Computed values

Cs1 Hg2 Te4 Tl1 in I222, No. 23 was studied in PET-OMat-S (machine-learned potential), where its lowest ω_opt(Γ) (< 0 if imaginary) equals 16.19 1/cm.